Formula & System & Theory & Remark & Closest Cl(ads)–Si(surf) contact [Å] \\
\hline
atom of chlorine bound to the silicon-terminated (110) face of Mo₃Si already covered with 11.8 nitrogen atoms per square nanometer & surface cell area 1.35 nm² & rev-vdW-DF2 & the surface itself rearranges; the layer rearranges into a higher form than its reference, and a lower one may exist; the layer has a lower arrangement that the search missed; may include a further rebuilding of the surface & 2.04 \\
Cl(ads) on tetragonal MoSi₂(112) with Si termination and 14.5 F(ads) per nm² already present & surface cell area 1.24 nm² & rev-vdW-DF2 & the surface itself rearranges; the layer rearranges into a higher form than its reference, and a lower one may exist; the layer has a lower arrangement that the search missed; may include a further rebuilding of the surface & 2.05 \\